Computed values

hexagonal CaAgBi (No. 194), geometry optimized at the r²SCAN level by HSE06 + Boltzmann transport with a constant mean free path (remark: not checked against measurements; without dispersion, so weakly bound layers or chains may lie too far apart; its Fermi surface is small, so slight doping could change this greatly) → orbital magnetoresistance with the field perpendicular to the current (three-axis average, field × mean free path = 100 T nm) 11 %, orbital magnetoresistance with the field perpendicular to the current (three-axis average, field × mean free path = 1000 T nm) 450 %, orbital Δρ/ρ (B ∥ I, three-axis average, Bℓ = 100 T nm) 1.1 %, orbital Δρ/ρ (B ∥ I, three-axis average, Bℓ = 1000 T nm) 10 %
orthorhombic Y2Rh3Sn5 (No. 36), r2SCAN-relaxed structure, a < c < b by r²SCAN + Boltzmann transport with a constant mean free path (remark: not checked against measurements) → orbital magnetoresistance with the field perpendicular to the current (three-axis average, field × mean free path = 100 T nm) 3.6 %, orbital magnetoresistance with the field perpendicular to the current (three-axis average, field × mean free path = 1000 T nm) 80 %, orbital Δρ/ρ (B ∥ I, three-axis average, Bℓ = 100 T nm) 1.4 %, orbital Δρ/ρ (B ∥ I, three-axis average, Bℓ = 1000 T nm) 22 %